DFT results

SrNi4O8 [R-3m], Ir on the Ni site (IrNi) (site 1 of 2), 1 out of 8 by DFT-PBEsol -> near-Fermi-level density of states (DOS, window half-width ≈ 0.4 eV) 0.622 states/eV per atom, largest on-site spin moment 1.166 Bohr magnetons
Ba2TiMoO6 [I4/mmm] by DFT-r2SCAN -> near-Fermi-level density of states (DOS, window half-width ≈ 0.4 eV) 0.351 states/eV per atom